Simulation summary

Compound; Space group; System; Method; Result
delafossite PtCoO2; -; substitutional Te on the Pt site, site fraction 1/7; PBEsol; ΔE_sub 0.36 eV
Mg2PdGa3; P6_3/mmc, hexagonal; -; PBEsol; bulk modulus K 87 GPa
NiTaO4; I4_1md, tetragonal; -; GW (G0W0 from r2SCAN); theoretical energy band gap 1.80 eV
Ta8V8Fe5Co3; P422, tetragonal; -; MACE-MPA-0 (machine-learned potential); E_form -0.08 eV atom⁻¹